At the LAK ΔSCF on r²SCAN geometries level, the nearest metal to an H on metal at an O vacancy holding two H (charge +2) in non-crystalline In-Ga oxide of metal composition In:Ga = 1:1 (remark: not checked against measurements; a learned potential made the glass; some sites aren't minima in HSE06) shows a 1σ width of the Ga 2p core-level shift (CLS) distribution for the 4 sites where that species is Ga of 0.30 eV.
At the scalar-relativistic CCSD(T) level, an isolated pair of neutral N and Te atoms (lowest electronic state found, classical scattering by the repulsive part of the potential, by centre-of-mass energy) (remark: not checked against measurements) shows a diffusion cross-section Q⁽¹⁾ at E = 100 eV of 3.12 Å², a diffusion cross-section Q⁽¹⁾ at E = 300 eV of 1.79 Å², a diffusion cross-section Q⁽¹⁾ at E = 1000 eV of 0.859 Å² and a diffusion cross-section Q⁽¹⁾ at E = 3000 eV of 0.380 Å².